Within transition-state theory on optB88-vdW//r2SCAN+rVV10, the reaction SiH2(NEt2)2 → C8H21N2Si* + H* (by C-H scission; SiH2(NEt2)2 = bis(diethylamino)silane) at a full inhibitor layer of butanethiol (bound by BuSH → C4H9S* + ½ H2; 6.1 per nm²), less one molecule per cell, on clean Cu(111) surface (A = 1.48 nm², P = 10 Pa) (remark: not checked against measurements; an unconfirmed saddle; assumes that the H is carried off; with estimated vibrations) is found to have a log10 of the net rate per site in s⁻¹ at 150 °C, ignoring competing reactions of -20.7, a log10 of the net rate per site in s⁻¹ at 250 °C, ignoring competing reactions of -17.2 and a log10 of the net rate per site in s⁻¹ at 350 °C, ignoring competing reactions of -14.9.
The reaction Ru(cymene)(chd) → Ru(chd)* + cymene* (Ru(cymene)(chd) = (1,3-cyclohexadiene)(p-cymene)ruthenium) at a full inhibitor layer of bis(dimethylamino)dimethylsilane (bound by SiMe2(NMe2)2 → SiC4H12N* + C2H6N*; 1.1 per nm²), less one molecule per cell, on clean TiN(100) (A = 1.78 nm², P = 10 Pa) was studied in transition-state theory on r2SCAN+rVV10 (remark: not checked against measurements; a by-product's leaving isn't counted; from a constrained structure, not a true saddle; with estimated vibrations), where its log10 of the net rate per site in s⁻¹ at 150 °C, ignoring competing reactions equals -14.7, its log10 of the net rate per site in s⁻¹ at 250 °C, ignoring competing reactions equals -12.1 and its log10 of the net rate per site in s⁻¹ at 350 °C, ignoring competing reactions equals -10.5.